Calculations on Co8Ir [I4/mmm, no. 139] with DFT-r2SCAN yield a spectral extent of optical hyperbolicity of 0.00 eV. With DFT-r2SCAN, we obtain for Y3Mg2Ir2PtZn [Amm2, no. 38] a spectral extent of optical hyperbolicity of 0.00 eV. With DFT-r2SCAN, we obtain for Pd3Te4 [C2/m, no. 12] a spectral extent of optical hyperbolicity of 0.00 eV. With DFT-r2SCAN, we obtain for MnPt5Si [P4/mmm, no. 123] a spectral extent of optical hyperbolicity of 0.00 eV. With DFT-r2SCAN, we obtain for LaPdAg2 [Cmcm] a spectral extent of optical hyperbolicity of 0.00 eV.